DFT results

Task: estimate the r²SCAN+rVV10 result for the band of the torsion of OH bonded to Hf (one mode per cell) at the reacting site before the step Hf-O-H* + SiMe3(NMe2) → Hf-O-SiMe3* + HNMe2 (earlier: HfCl4 binds at O-H and loses Cl as HCl, then H2O replaces the grafted group's Cl with OH, releasing HCl (three times)) on α-cristobalite SiO₂(101) surface with 4.9 single silanol groups per nm² (supercell cross-section 1.6 nm²) (remark: not checked against measurements; less sure, as it couples to atoms that were held).
Answer: infrared intensity (per cell, field normal to the surface) 26 km/mol